Calculations on Ir(111) under a methylated silica monolayer that faces it with 4 metal-bound oxygens per Si8O12 cell (mimicking a low-k dielectric surface) with r²SCAN (remark: not checked against measurements; an idealized interface) yield an energy gained as the hydroxylated monolayer bonds to the metal and releases H2 (positive if favorable) of -0.424 J/m².
With transition-state theory on r2SCAN+rVV10, we obtain for the etch step (*Si)2(*SiCl)Si• + CHF3(g) → (*Si)2(*SiCl)SiF + CHF2(g) (the dangling bond taking F from CHF3) on (2×1) Si(100) with one chlorine atom chemisorbed on each atom of the surface dimers (1.18 nm² slab model) (remark: this method missed its lab check on barriers; semilocal DFT tends to lower or remove radicals' barriers) a common logarithm of the rate in s⁻¹ per empty site for crossing the barrier from the gas at 1 Torr and 25 °C of -9.5, a common logarithm of the rate in s⁻¹ per empty site for crossing the barrier from the gas at 1 Torr and 250 °C of -4.2, a common logarithm of the rate in s⁻¹ per empty site for crossing the barrier from the gas at 1 Torr and 600 °C of -1.1, a base-10 logarithm of the first-order rate constant in s⁻¹ for reaction of the adsorbed reactant at 25 °C of -1.9 and a base-10 logarithm of the first-order rate constant in s⁻¹ for reaction of the adsorbed reactant at 250 °C of 4.3.
With ωB97M-V//ωB97X-D3(BJ), we obtain for gaseous TiMeF2 (name: difluoro(methyl)titanium) a cation relaxation energy (E_relaxed − E_neutral geometry) of -0.46 eV.
Calculations on SiH4 adsorbed on the Si-terminated CoSi2(111) surface precovered with 16.1 Si atoms/nm² (lateral cell area: 1.12 nm²) with optB88-vdW//rev-vdW-DF2 (remark: the same calculation in rev-vdW-DF2 missed its lab check on clean surfaces) yield an E_ads (negative if bound) of -0.24 eV and a coverage-induced change in adsorption energy from the clean surface (positive if weaker) of 0.02 eV.
Calculations on the reaction In* + 3 F* + HNMe2(g) → In vacancy + InF2(NMe2)(g) + HF(g) at a top In atom (originally bonded to 6 F) on InF3(01-12) (A = 1.17 nm² per surface cell) with rev-vdW-DF2//r2SCAN+rVV10 (remark: r2SCAN+rVV10 missed its lab check on which materials etch) yield a net reaction energy per atom removed of 4.60 eV.
With r²SCAN, we obtain for a Ga atom (bonded to 4 O; 3.61 Å from the defect) at interstitial H (charge -1; as a hydroxyl; nearest metals Ga at 2.4 Å, Zn at 2.4 Å, Zn at 2.7 Å, Zn at 3.1 Å and Zn at 3.2 Å) in amorphous gallium zinc oxide with an atomic Ga:Zn ratio of 1:1 (remark: not checked against measurements; a learned potential made the glass; metals trap two of the electrons, and in HSE06 such forms are almost never as stable as charge +1; includes a lasting rearrangement of the glass; without the cell's charged background, about 0.2 eV higher per unit of positive charge; with the core hole its sign may differ) a ΔEB(Ga 1s, initial state) with respect to the pristine-film Ga average of 0.12 eV and an initial-state gallium 1s core-electron binding energy minus that of the same atom without the defect of -0.06 eV.
With r²SCAN, we obtain for fluorine substituting for oxygen in amorphous InGaZnO4 with a low density of 5.24 g/cm³ (O site, d(O–Ga) = 1.84, 1.84 Å and d(O–Zn) = 2.04 Å in the pristine structure, EF = E_CBM, chemical potentials from ½F2 and ½O2) (remark: a learned potential made the glass; not checked against measurements; one site in one model; in a larger cell the conduction band may take its electrons; the ion has left its site, so it's more like an interstitial near a neutral vacancy) an energy of formation for charge state -1 of 0.66 eV.
Calculations on the etch step (*O)3Si(CH3) + H2O(g) → (*O)3Si(OH) + CH4(g) (H2O replacing CH3) on α-cristobalite SiO2(101) with 4.9 Si-CH3 per nm² (1.63 nm² slab model) with rev-vdW-DF2//r2SCAN+rVV10 (remark: not checked against measurements) yield an E_ads of the reactant (negative if bound) of -0.33 eV, a reaction energy from separated reactants to separated products of -1.10 eV, an energy of the adsorbed products relative to the separated reactants of -1.18 eV and an energy required to desorb the volatile reaction product of 0.08 eV.
With PBEsol + Boltzmann transport with a constant mean free path, we obtain for orthorhombic Ca5Ir (#62) (r2SCAN-relaxed structure, c < a < b) (remark: the same calculation in r2SCAN missed its lab check) a Hall carrier concentration nH at 295 K (from the magnitude of the mean RH) of 0.975 ×10²² cm⁻³ and a 295 K Hall mobility per nm of MFP of 2.05 cm² V⁻¹ s⁻¹.
Calculations on Si(ads) on Mo(110) with an existing SiCl coverage of 7.1 nm⁻² (lateral cell area: 1.12 nm²) with rev-vdW-DF2 yield a shortest Si–Mo bond length between adsorbate and surface of 2.49 Å.
Calculations on an intermediate complex in the ligand exchange MoOCl4 + Al(C2H5)3 → MoO(C2H5)Cl3 + Al(C2H5)2Cl in the gas phase (singlet, containing both reactant and product bonds, off the reaction pathway) with PBE0-D3(BJ)//ωB97X-D3(BJ) (remark: not checked against measurements) yield an enthalpy change from the free reactants at 298 K of -50.1 kJ mol⁻¹.
With r2SCAN on r2SCAN+rVV10 geometries, we obtain for an unsupported monoclinic θ-Al2O3(001) film (C2/m, 5 cation layers) (hkl relative to a 11.8 Å × 2.9 Å × 5.6 Å cell, unpassivated) (remark: not checked against measurements) a surface formation energy (mean of both faces) of 2.12 J/m^2, an energy relative to the bulk α (corundum, R-3c) phase of 507.5 meV per cation, an energy of the crystal that it was cut from relative to the bulk α (corundum, R-3c) phase of 54.6 meV per cation and an absolute electrostatic potential energy difference between the vacuum regions on either side of the slab of 0.34 eV.
Calculations on RhSn (P213) (r2SCAN structure) with r2SCAN with spin–orbit coupling + Boltzmann transport with a constant relaxation time (remark: the same calculation in r2SCAN missed its lab check on Hall coefficients for a constant mean free path; the mean Hall coefficient's sign depends on the scattering that is assumed) yield an initial slope dρ_H/dB of the ordinary Hall resistivity at 295 K (negative if electron-like) of 11.5 ×10⁻¹⁰ m³/C.
With rev-vdW-DF2, we obtain for AlClI adsorbate on Al3Ti(110), Al-terminated a Bader charge on the adsorbate (net) of -0.73 e, a Δφ on adsorption at 1.4 nm² per adsorbate of 0.20 eV and a highest-frequency harmonic mode of the adsorbate of 377 cm-1.
With RPBE//r2SCAN+rVV10, we obtain for the reaction CF3C2H4SH → C3H4F3S* + H* (by C-H scission) on bare (110) face of tungsten (slab cell with a surface area of 1.13 nm²) (remark: not checked against measurements) a reaction energy from the separated reactants to the adsorbed products, with the surface annealed of -0.63 eV.
Calculations on the reaction Ir(acac)3* → Ir(CH3C(O)CHC(CH2)O)(acac)2* + H* on Al/Ir-terminated IrAl(110) (acac: acetylacetonate) with harmonic transition-state theory on rev-vdW-DF2 (remark: this method missed its lab check on barriers) yield a log10 of the forward rate constant in s⁻¹ at 200 °C of 8.7, a log10 of the forward rate constant in s⁻¹ at 300 °C of 9.5, a log10 of the forward rate constant in s⁻¹ at 400 °C of 10.1, a log10 of the reverse rate constant in s⁻¹ at 300 °C, per site at unit coverages of -4.8 and a base-10 logarithm of the reactive sticking coefficient at 300 °C of -1.2.
With DD-PBE0 on r2SCAN geometries, we obtain for an extra In atom in amorphous sp²-bonded BN (charge +2, Fermi level at mid-gap, mean over cells' lowest sites) (remark: not checked against measurements; the glass is a bond-switching model; the glass settled further in some cells; charge or spin leaves the guest in some cells; this method may prefer other sites) an incorporation energy relative to an isolated In atom of -0.29 eV.
Calculations on the 12 Ga atoms in In-Ga-Zn oxide (amorphous, 3:1:2 metal atomic ratio) (defect-free quenched configuration #1) with r2SCAN with semicore states (remark: such values missed their lab check; a learned potential made the glass) yield a ⁷¹Ga C_Q magnitude averaged over all sites of 16.6 MHz, an average absolute nuclear quadrupole coupling constant (C_Q) of ⁷¹Ga for the 9 sites with 4-fold oxygen coordination of 16.1 MHz and an average absolute nuclear quadrupole coupling constant (C_Q) of ⁷¹Ga for the 3 sites with 5-fold oxygen coordination of 18.3 MHz.
Calculations on C segregant at the N-terminated Mo(110)/TiN(111) coincidence interface (interfacial solute density of one atom per 0.98 nm², 14:13 surface cells in coincidence at 0.8°, TiN side strained by 0.2% and -2.7%) with r²SCAN (remark: this method missed its lab check; an idealized interface, with no sites tried inside the TiN; the fracture surfaces are metastable) yield a Rice-Wang change in work of separation per solute atom, solute on the TiN fracture surface (negative if embrittling) of 0.63 eV and a change in Griffith work of interfacial separation due to the solute, per unit area, solute on the TiN free surface after cleavage of 0.10 J/m^2.
With HSE, we obtain for B2 MgAu (Pm-3m) (r2SCAN structure) a vF (Fermi-surface average) of 15.8 ×10⁵ m/s.
Calculations on polar orthorhombic (Pca21) Hf0.5Zr0.5O2 with Sc on 6.25% of the cation sites and compensating vacancies on 1.56% of the O sites ((111) film at +2% biaxial strain, one quasi-random Hf15Zr15Sc2O63 cell) with DFT-LDA (remark: not checked against measurements) yield a mean static dielectric constant at fixed strain of 25.4, a low-frequency dielectric constant along the growth direction at constant strain of 24.3, a ⟨ε∞⟩ of 5.27, a static dielectric tensor component ε11 at fixed strain, with 1 along the long axis a of 21.3, a static dielectric constant along b at fixed strain of 26.9 and a static k value along the polar c axis at fixed strain of 28.1.
With r²SCAN, we obtain for an In atom (bonded to 5 O; to 6 O without the defect; 2.45 Å from the defect) at an O vacancy (charge 0; the missing O was bonded to 3 In and 1 Zn; nearest metals Zn at 1.6 Å, In at 2.0 Å, In at 2.2 Å, In at 2.4 Å and In at 3.6 Å) in In-Ga-Zn oxide (amorphous, 5:1:3 metal atomic ratio) (remark: not checked against measurements; a learned potential made the glass; it may ionize in a larger cell; with the core hole its sign may differ) a ΔEB(In 1s, initial state) with respect to the pristine-film In average of 0.56 eV and an initial-state indium 1s core-electron binding energy minus that of the same atom without the defect of 0.35 eV.
With ωB97M-V//ωB97X-D3(BJ), we obtain for the gas-phase dissociation PtBr(CO)2⁺ → Pt(CO)2 + Br⁺ (remark: not checked against measurements) a ΔE_diss(0 K) of 4.96 eV.
With r2SCAN on r2SCAN+rVV10 geometries, we obtain for an In atom (in CH3In; bonded to C, and to 2 Ge of the surface) of reacted InMe3 (split into CH3In (on Ge) and 2 × CH3 (on Si)) on hydrogen-passivated Si0.5Ge0.5(100)-2×1 surface (one H on each dimer atom) (surface coverage 0.82 nm⁻²) (remark: one random arrangement of the alloy; other products may be lower) a ground-state Bader charge of In of 0.85 e, a final-state Bader charge of In, including the core-hole charge of 0.93 e and a Bader electrons gained by the adsorbate upon core-hole creation (overestimates the charge transfer) of 0.75.